ordered Ba0.5Ca0.5Al2Se2Te2 (C222, orthorhombic) (uniaxial strain ∥ [010]: +1.5%, transverse dimensions constant) was studied in r2SCAN meta-GGA, where its effective mass of electrons equals 0.46 mₑ.
Zn2Sb2O7 (C2/m) (-1.2% uniaxial strain along [001]) was studied in AK13, where its effective mass of electrons equals 0.38 mₑ.